{"compound": "SiO2: α-quartz with 1 N and 3 H added, in charge state +1, structure ad0be6", "method": "Our DFT code (PBEsol)", "energy relative to the starting structure [eV]": 0.19}
{"compound": "cubic zirconium monoarsenide (ZrAs)", "space_group": "Fm-3m", "system": "(100) face", "method": "r²SCAN+rVV10", "γ_surf [J/m^2]": 0.86}
{"compound": "tetragonal Ni6SbTe2", "space_group": "I4mm", "method": "PBEsol", "net spin moment [μ_B/atom]": 0.00}
{"compound": "CuI with 20% CuBr, doped with 10^16.5 cm⁻³ Li, grown at 280 °C with anion share 1", "method": "VASP (PBEsol with hybrid band edges)", "common logarithm of the number of holes per cubic centimeter": 18.99, "log10 of the compensating charge density in e/cm³": 17.6}
{"compound": "Ga-doped Ge (10^20.64 cm⁻³) grown at 900 °C", "method": "VASP (PBEsol)", "common logarithm of the number of holes per cubic centimeter": 20.64, "common logarithm of the solubility per cubic centimeter": 20.96}
{"compound": "rhombohedral sodium hexafluoroplumbate (Na2PbF6)", "space_group": "R-3", "method": "r²SCAN+rVV10", "conduction-band density of states effective mass [m_e]": 0.97, "effective electron mass mn* in the direction of lowest mass [m_e]": 1.00, "maximum directional electron effective mass [m_e]": 1.01, "splitting between the lowest and next conduction bands at the conduction band minimum [eV]": 5.00, "density of states effective mass of holes mdh [m_e]": 33.10, "effective hole mass mh* along the direction of smallest mass [m_e]": 8.31}
{"compound": "CsPd2P2", "space_group": "I4/mmm", "system": "(103) surface", "method": "r²SCAN+rVV10", "γ_surf [J/m^2]": 0.60}
{"compound": "tetragonal ScThGe", "space_group": "I4/mmm", "method": "r2SCAN", "average volume per atom [Å³/atom]": 24.6}
{"compound": "vacancy-ordered double perovskite rubidium hexabromotellurate", "method": "r²SCAN+rVV10", "average volume per atom [Å³/atom]": 34.0}
{"compound": "Ir3Cu/Ir(111) slab strained by +1% and held at 250 °C", "method": "Our DFT code (PBE)", "d-band center [eV]": -2.07, "lowest ΔE for place exchange with the second layer [eV]": -0.31, "adsorption energy of CO [eV]": -2.16, "frequency of the M–CO stretching mode for atop-bound CO [1/cm]": 517, "ν_C–O (on-top CO) [1/cm]": 2035}
{"compound": "Pd3Pt/Rh(111) slab strained by −1.3% and held at 50 °C", "method": "VASP (RPBE)", "d-band center [eV]": -2.06, "lowest ΔE for place exchange with the second layer [eV]": 0.37, "frequency of the M–CO stretching mode for atop-bound CO [1/cm]": 484, "temperature at which desorption occurs [K]": 350, "CO coverage θ [ML]": 0.25}
{"compound": "GaSb at +1.4% strain", "method": "golden rule with model ε(q) on k·p from HSE with spin-orbit coupling, exact exchange interpolated by composition", "log10 of the phononless hole Auger coefficient [cm⁶/s]": -28.93}
{"compound": "TiN/HfO2 (1.9 nm)/SiO2 (0.7 nm) gate stack with 3 N in the oxygen plane and 1 Al plus 3 Ga in the contact plane", "method": "PBEsol", "W_sep [J/m^2]": 5.68}
{"compound": "Sr(OH)I", "space_group": "Pnma", "method": "r²SCAN+rVV10", "self-trapping energy of the hole polaron [eV]": 0.55, "STH level depth [eV]": 1.60}
{"compound": "orthorhombic InBa2SbTe5", "space_group": "Cmc21", "method": "HSE06", "calculated band gap [eV]": 1.18}
{"compound": "Ga4AlAs5", "space_group": "Cmc21", "experiment": "Al0.2Ga0.8As (alloy, F-43m): band gap = 1.7 eV (film, host layers of quantum well solar cell)", "method": "DD-RSH-CAM with spin-orbit coupling", "calculated band gap [eV]": 1.68}
{"compound": "cubic Li6O2Te", "space_group": "Fd-3m", "method": "r2SCAN", "ΔHf [eV atom⁻¹]": -1.68}
{"compound": "ruthenium (10-12) twin boundary decorated with tantalum", "method": "Our DFT code (PBE)", "W_sep [J/m^2]": 5.59, "grain boundary embrittling potency [eV per solute]": -0.234, "energy of segregation of the least tightly bound solute [eV]": -0.784, "grain boundary excess length [angstrom]": 0.529}
{"compound": "Si: silicon with 2 B added and 4 Si removed, in charge state −1, structure 2d96b4", "method": "Our DFT code (PBEsol)", "energy relative to the starting structure [eV]": 0.54}
{"compound": "(10-11)-oriented hexagonal Ru3ThB2 surface", "space_group": "P6/mmm", "method": "r²SCAN+rVV10", "γ_surf [J/m^2]": 2.49}
{"compound": "TlY2F7", "space_group": "Pmmn", "method": "r2SCAN", "mass density [g/cm3]": 5.03, "decomposition energy (negative if stable) [meV per atom]": 34, "E_coh per atom [eV atom⁻¹]": 5.59}
{"compound": "TiAl3-type Pd3In", "space_group": "I4/mmm", "method": "r²SCAN+rVV10", "net spin moment [μ_B/atom]": 0.00}
{"compound": "Yb3SiO", "space_group": "Pnma", "system": "(100) surface", "method": "r²SCAN+rVV10", "γ_surf [J/m^2]": 1.05}
{"compound": "hexagonal Tl4CdPt3Cs2", "space_group": "P6/mmm", "method": "r2SCAN", "mass density [g/cm3]": 7.50, "E_coh per atom [eV atom⁻¹]": 3.06, "electronic density of states at the Fermi level N(EF) [per eV per atom]": 0.41}
{"compound": "rhombohedral Hf4CS", "space_group": "R3m", "method": "r2SCAN", "average volume per atom [Å³/atom]": 17.7}
{"compound": "tetragonal cesium azide", "system": "compare: mixture", "experiment": "formation enthalpy = -20 kJ/mol (tetragonal)", "method": "BEEF-vdW", "energy of formation ΔEf at the BEEF-vdW level [eV atom⁻¹]": -0.158, "BEEF-vdW ensemble standard deviation of the formation energy [eV atom⁻¹]": 0.094, "spread in the energy relative to the mixture of competing phases [meV per atom]": 49, "share of ensemble functionals that energetically favor it over the mixture of competing phases [%]": 36}
{"compound": "Y3Pd2", "space_group": "R-3", "system": "interstitial H", "method": "r2SCAN", "Eb of one added H atom [eV]": 1.02, "relaxation volume of one H interstitial [Å^3]": -0.5, "difference in total cell magnetic moment (with minus without one interstitial H atom) [μB]": 0.00}
{"compound": "(100)-oriented cubic Mo3Zr surface", "space_group": "Pm-3n", "method": "r2SCAN", "γ_surf [J/m^2]": 2.10}
{"compound": "orthorhombic SrTlCl3", "space_group": "Pnma", "method": "r²SCAN+rVV10", "average volume per atom [Å³/atom]": 28.8}
{"compound": "(10-10)-oriented hexagonal Cu2Ni3Ca surface", "space_group": "P6/mmm", "method": "PET-MAD (on structures that it relaxed, not DFT)", "MLIP activation barrier Ea for N2 dissociation from the gas phase at MLIP-optimized geometries [eV]": 1.02, "ΔE‡(N2* dissociation, MLIP//MLIP) [eV]": 2.87}
{"compound": "monoclinic Au2AgCsS2", "space_group": "C2/m", "method": "r²SCAN+rVV10", "calculated band gap [eV]": 1.77}
{"compound": "GeSi with a thickness of 1.15 µm and a doping concentration of 1 × 10¹⁵ cm⁻³", "method": "VASP (PBE)", "remark": "an upper limit", "log10 tunnel current at BV [A/cm²]": -20}